[PET-OMat-S (machine-learned potential)] ScPd5 (F-43m): bulk elastic modulus = 141 GPa
[DFT (PBEsol)] GaInN3Sc (P3m1): hole effective mass (harmonic mean over directions) = 0.628 m0
[PET-OMat-S+D3(BJ) (machine-learned potential)] AlAgSTe (Pmm2): formation energy = -0.3 eV atom⁻¹
[DFT (PBEsol)] Sc2InN3 (C2/m), C2/m order with 39% unlike pairs: E_rel (reference: C2/m ordering, 44% unlike pairs) = -0.288 meV/atom